crystal	symmetry	case	theory	remark	result
fluorine-terminated rutile SnO2(110) at 9.3 F nm⁻²	-	reaction Sn* + 4 F* + 4 CH3OH(g) → Sn vacancy + Sn(OCH3)4(g) + 4 HF(g) at a top Sn atom (originally bonded to 5 O and 1 F), surface area of 1.29 nm² per cell	HSE06-D3(BJ)//r²SCAN+rVV10	r2SCAN+rVV10 missed its lab check on which materials etch; sensitive to the slab's thickness	overall energy of reaction per atom etched 6.87 eV
(110) facet of MgF2	-	ligand transfer F* + SiBr4 → Br* + SiFBr3, which hands Br to a top Mg atom (originally bonded to 5 F), surface area of 1.58 nm² per cell	rev-vdW-DF2//r²SCAN+rVV10	r2SCAN+rVV10 missed its lab check on barriers; a more strongly bound state lies off this path	overall energy barrier, desorption included (largest energy rise from any state to any later state) 0.65 eV
gas-phase abstraction pathway from SiH(CH3)3 + Cl to SiH(CH2)(CH3)2 + HCl	-	-	ωB97X-D3(BJ)	-	entropy of activation at 298 K and 1 bar (doublet pathway, from separated reactants) -108.2 J/(mol K); zero-point energy correction to the activation enthalpy from separated reactants (doublet pathway) -18.2 kJ/mol
MoP	P-6m2	free-standing 3.02 nm thick (0001) film, 19 atomic layers, both faces Mo-terminated, with 5.5 H atoms/nm² adsorbed in an ordered layer on the top face, 300 K, current along [1-100]	RPBE on rescaled r²SCAN geometries	not checked against measurements	ballistic conductance per unit width 21.9 G₀/nm; ballistic conductance normalised to cross-sectional area 0.559 ×10¹⁵ S/m²; specific ballistic conductance (G/A) divided by its bulk value 0.937; electrical conductivity normalized to the bulk value for the same constant relaxation time 0.644; ballistic conductance relative to the clean film along the same crystal direction 0.929
Ge(110) with a monolayer of H (one on each outermost Ge atom)	-	etch step (*Ge)GeF3 → *GeF + GeF2(g) (GeF2 leaving; once the site has reacted with 2 HF), simulation cell of 1.36 nm²	HSE06-D3(BJ)//r²SCAN+rVV10	r2SCAN+rVV10 missed its lab check on barriers	energy barrier 0.82 eV
amorphous oxide with a metal composition of In:Ga:Zn = 2:1:1	-	O atom (bonded to 2 In, 1 Ga and 1 Zn; 2.83 Å from the defect) at an O vacancy (charge 0; the missing O was bonded to 1 In, 2 Ga and 1 Zn; nearest metals Ga at 1.6 Å, Ga at 1.6 Å, In at 2.2 Å, Zn at 2.4 Å and In at 3.7 Å)	LAK on r²SCAN geometries	such values missed their lab check; a learned potential made the glass	¹⁷O quadrupolar coupling constant C_Q 1.95 MHz
low-density a-InGaZnO4 model with ρ = 4.75 g·cm⁻³	-	O atom (neighbours Ga at 1.87 Å (which has 4 O), In at 2.07 Å (5 O), In at 2.24 Å (6 O); 1.81 Å from the defect) at an O vacancy (charge +2; the missing O was bonded to 2 In and 1 Ga; nearest metals Ga at 2.1 Å, In at 2.3 Å, In at 3.2 Å, In at 3.2 Å and Zn at 4.0 Å)	LAK ΔSCF on r²SCAN geometries	not checked against measurements; a learned potential made the glass; includes a lasting rearrangement of the glass; without the cell's charged background, about 0.2 eV higher per unit of positive charge	O 1s core-level shift (CLS) from the mean O binding energy in the pristine film 0.40 eV
glassy CaMgSi2O6	-	one H2 molecule, at one cell's bottleneck, in a ring of 2 Ca, 1 Mg, 4 Si and 7 O atoms, centred 1.47 Å from the nearest atom of the undisturbed glass, closest contact H to O 1.75 Å	rev-vdW-DF2 on r²SCAN+rVV10 geometries	not checked against measurements; a learned potential made the glass; bonds of the glass change	gas permeation barrier, taken as the maximum insertion energy along the easiest path through the glass with respect to the free gas 1.05 eV; percolation barrier for diffusion through the glass, measured from the deepest site 1.22 eV
aqueous [TiO(C4H6O5)(H2O)4]²⁺	-	distorted octahedral, singlet, ligand bound by 1 carboxyl O, protonated at alcohol O and carboxyl O ×2; ligand, in any protonation state: L-malate	B3LYP-D4/C-PCM with no outer waters	-	maximum harmonic vibrational wavenumber 3806 1/cm
polar orthorhombic (Pca21) HfO2 with Sc on 6.25% of the cation sites and compensating vacancies on 1.56% of the O sites	-	Hf30Sc2O63 SQS (one configuration), (111) film strained biaxially by +3%, collective polarization reversal with role reversal of polar and spacer layers	HSE06 on r²SCAN+rVV10 geometries	not checked against measurements; may be too low, as this method's own top may lie elsewhere	ferroelectric switching energy barrier 20.8 meV per formula unit
the gas-phase dissociative ionization e⁻ + Zr(OMe)4(OMe2) → Zr(OMe)3(OMe2) + OCH3⁺ (rearranged) + 2 e⁻	-	-	r²SCAN-D4//ωB97X-D3(BJ)	not checked against measurements	Eth (thermochemical, 0 K) 12.05 eV
reaction H2O* + O* → 2 OH* on Si-terminated NbSi2(10-12) precovered with 13.7 O per nm²	-	in-plane cell area 1.53 nm²	r²SCAN+rVV10//rev-vdW-DF2	the same calculation in rev-vdW-DF2 missed its lab check on clean surfaces' barriers; the layer has a lower arrangement that the search missed; the surface itself rearranges; the layer rearranges into a higher form than its reference, and a lower one may exist; may include a further rebuilding of the surface; the barrier may be too low, as DFT didn't follow the whole path	coverage-induced shift of the transition-state energy from its clean-surface value, both relative to the gas phase -0.91 eV
TaN (tantalum mononitride)	P-62m	bound P–vacancy pair, with the vacancy on the N site,, P coordinated by 5 Ta and 2 N	RPBE on rescaled r²SCAN geometries	not checked against measurements; the small cell strains the interstitial, raising its energy	interstitial P–vacancy binding energy without zero-point correction (positive = attractive) 3.73 eV; energy released when the vacancy captures an interstitial P atom (positive if exothermic, with r²SCAN zero-point correction) 3.73 eV
the aqueous cleavage of the Ge-Ge bond of GeH2(GeH3)-GeH3 (a cluster model of germanium) by F⁻	-	1 further explicit water, etchant at 1 mol/L, direct path with no adduct	ωB97M-V/SMD//B3LYP-D4	this method missed its lab check; with so few waters the barrier may be far off; ωB97M-V's barriers for Ge and SiGe are far above those from measured etch rates	ΔG‡ at 25 °C (maximum rise in G from the reactants or any prior minimum) 123.1 kJ/mol; log10(k_Eyring/s⁻¹) per bond at 25 °C with 1 mol/L etchant -8.8; common logarithm of the per-bond second-order rate constant k2 in L mol⁻¹ s⁻¹ (Eyring theory, 25 °C, infinite dilution) -8.8
Mg solute atom at the [1-10]-axis Σ3 symmetric tilt CSL boundary on the (112) plane of bcc W	-	substituted for W where the boundary is most open, one solute atom per 0.74 nm² of grain boundary	DFT-r2SCAN	this method missed its lab check	impurity segregation energy with respect to the substitutional position in bulk W (negative = attractive) 0.13 eV
CoSi2(111) without adsorbates, its outer trilayer consisting of one Co plane between two Si planes	-	Sn atom (bonded to 2 Cl, and to Si of the surface) of intact adsorbed SnCl4, adsorption density 0.91 nm⁻²	r²SCAN on r²SCAN+rVV10 geometries	partly dissociated, with a bond stretched by over 18%; at best metastable, as a reacted form is lower	net Bader charge of the tin atom in the ground state 1.33 e; final-state Bader charge of Sn, including the core-hole charge 1.40 e; Bader electron gain ΔN of the adsorbate in response to core ionization (overestimates the transferred charge) 0.81
the reaction Ir(hfac)(CO)2* → Ir(CF3C(O)CC(CF3)O)(CO)2* + H* on Ir(211) precovered with 2.2 B per nm²	-	1.82 nm² cell, hfac: hexafluoroacetylacetonate	r²SCAN+rVV10//rev-vdW-DF2	the same calculation in rev-vdW-DF2 missed its lab check on clean surfaces' barriers	ETS − EIS, with the adsorbed reactant as initial state 0.98 eV; energy of the activated complex relative to the reactant in the gas phase -2.92 eV
bare Mo(110) surface	-	ordered monolayer of the sulfonic acid C10H5F17O3S (R-SO3H → RSO3* + ½ H2, R = 1H,1H,2H,2H-perfluorodecyl), 2.86 × 10¹⁴ molecules/cm², 1 per cell	rev-vdW-DF2	not checked against measurements	per-molecule reaction energy ΔEr (from the uncoated surface and gaseous reactant, ΔEr < 0 favorable) -3.08 eV; grafting energy per unit area from the vapour onto the ungrafted surface (negative = favourable) -8.8 eV/nm²; work function Φ of the uncoated substrate 4.85 eV
amorphous In-Ga oxide (In:Ga = 2:1)	-	O atom (bonded to 4 In; 3.04 Å from the defect) at an O vacancy with one H 4.1 Å away (charge -1; as H on metal; the missing O was bonded to 1 In and 2 Ga; the metals nearest to the vacant site are In at 1.6 Å, In at 1.6 Å, In at 2.9 Å, In at 3.2 Å and Ga at 3.5 Å)	LAK on r²SCAN geometries	such values missed their lab check; a learned potential made the glass; metals trap two of the electrons, and in HSE06 such forms are almost never as stable as charge +1	¹⁷O quadrupolar coupling constant C_Q 2.93 MHz
HfSiO4 (hafnium orthosilicate)	I4_1/amd	pair made of a P-for-Si substitution and an Al-for-Si substitution (PSi–AlSi), charge +1, spin 1/2, about Cs symmetry, nucleus: Al with 4 O at 1.70 to 1.81 Å, part of the defect, 1.81 Å from the atom with the most spin	r²SCAN on HSE06 geometries	the isotropic part lacks core polarization	isotropic hyperfine parameter a for ²⁷Al -22.9 MHz; ²⁷Al dipolar hyperfine coupling b (A∥ = a_iso + 2b) 1.09 MHz
SiH3Cl(a) → SiH2Cl(a) + H(a) on Si-terminated TaSi2(10-12) predosed to a coverage of 7.9 Br atoms/nm²	-	in-plane cell area 1.53 nm²	RPBE//rev-vdW-DF2	not checked against measurements; the surface itself rearranges; an adsorbed state may be short-lived; the layer rearranges into a higher form than its reference, and a lower one may exist; the layer has a lower arrangement that the search missed; may include a further rebuilding of the surface	reaction energy for separately adsorbed reactants and products 0.94 eV
protolytic elimination of HF from WH3F3 + H2 to form WH4F2 in the gas phase	-	-	ωB97M-V//ωB97X-D3(BJ)	this method missed its lab check on activation energies; the saddle lies below the separated products	singlet TS enthalpy relative to isolated reactants (T = 298 K) 109.8 kJ/mol
amorphous In-Ga-Zn oxide (In:Ga:Zn = 1:3:6)	-	O atom (bonded to 1 In, 2 Ga and 1 Zn; 4.00 Å from the defect) at an O vacancy holding two H (charge +2; as one H on metal and a hydroxyl; the missing O was bonded to 3 In and 1 Zn; nearest metals In at 2.2 Å, In at 2.4 Å, Zn at 2.5 Å, In at 3.1 Å and In at 3.2 Å)	HSE06 on r²SCAN geometries	such values missed their lab check; a learned potential made the glass	¹⁷O quadrupolar coupling constant C_Q -1.34 MHz
amorphous indium zinc oxide with an atomic In:Zn ratio of 1:1	-	In atom (bonded to 5 O at 2.08 to 2.23 Å), pristine structure from quench run 5	LAK on r²SCAN geometries	such values missed their lab check, which had only other elements; a learned potential made the glass; the sign means little, as η is near 1	¹¹⁵In C_Q 92 MHz